Computed values

At the hybrid DFT (HSE06) level, the (110) surface of RuNi4Al5 intermetallic [C2/m, #12] (7.7 Å film) (remark: doubtful: it includes the strain energy of another functional's geometry) shows a surface energy of 2.01 J/m2.

According to HISS, the (001) surface of orthorhombic YInO3 (8.2 Å film) (remark: doubtful: it includes the strain energy of another functional's geometry) has a surface energy of 1.47 J/m2.

According to DFT (PBEsol), the (001) surface of TiPtAu intermetallic [P4/nmm, #129] (8.5 Å film) has a surface energy of 1.93 J/m2.

According to r2SCAN+rVV10, the (11-20) surface of MoRu4Co intermetallic [P-6m2, #187] (8.1 Å film) (remark: doubtful: it includes the strain energy of another functional's geometry) has a surface energy of 3.31 J/m2.

According to DFT (PBEsol), the (110) surface of HfZr3NbN5 [I4mm] (6.8 Å film) (remark: doubtful: the cells may differ in a second way, such as a distortion that only some of them made, so their differences needn't come from the stated change) has a surface energy of 1.60 J/m2.

According to hybrid DFT (HSE06), the (001) surface of Ni2AuGa intermetallic [Pmma, #51] (12.3 Å film) (remark: doubtful: it includes the strain energy of another functional's geometry) has a surface energy of 1.45 J/m2.

At the HSE12s level, the (100) surface of Zr3Cr2N5 [C2/m] (13.1 Å film) (remark: doubtful: it includes the strain energy of another functional's geometry) shows a surface energy of 1.81 J/m2.

At the WC level, the (001) surface of PdHg intermetallic [P2_13, #198] (5.2 Å film) (remark: doubtful: it includes the strain energy of another functional's geometry) shows a surface energy of 1.25 J/m2.

At the DFT (PBEsol) level, the (100) surface of Bi1 C1 Y3 [P4/mbm, #127] (3.4 Å film) shows a surface energy of 1.24 J/m2.

According to hybrid DFT (HSE06), the (010) surface of AlCu intermetallic [P2_1/m, #11] (11.9 Å film) (remark: doubtful: it includes the strain energy of another functional's geometry) has a surface energy of 1.31 J/m2.

According to MS0, the (110) surface of BaAg2Sb2 [P4/nmm] (9.5 Å film) (remark: doubtful: it includes the strain energy of another functional's geometry) has a surface energy of 0.65 J/m2.

At the MACE-MPA-0 (machine-learned potential) level, the (100) surface of Ba4 Bi1 O1 P1 [I4mm, #107] (12.8 Å film) shows a surface energy of 0.38 J/m2.

At the DFT (r2SCAN) level, the (100) surface of CaRuNiSi2 (calcium ruthenium nickel silicide) [I-4m2, #119] (5.9 Å film) shows a surface energy of 1.82 J/m2.

According to hybrid DFT (HSE06), the (0001) surface of Pt2Te (platinum telluride) [P6_3/mmc, #194] (17.4 Å film) (remark: doubtful: it includes the strain energy of another functional's geometry) has a surface energy of 1.82 J/m2.

According to hybrid DFT (HSE06), the (10-11) surface of MgNi6Ge6 [P6/mmm] (3.8 Å film) (remark: doubtful: it includes the strain energy of another functional's geometry) has a surface energy of 1.26 J/m2.

According to DFT (PBEsol), the (010) surface of HfIrAl2 intermetallic [Cmcm, #63] (4.8 Å film) has a surface energy of 2.05 J/m2.